According to HSE06@PBE, Al2SrTe4 (I422) has a computed band gap of 1.90 eV.

According to r²SCAN+rVV10, CoFe6Mn (P4/mmm) (P4/mmm order with 100% unlike pairs) has a net moment of 2.59 μB/atom.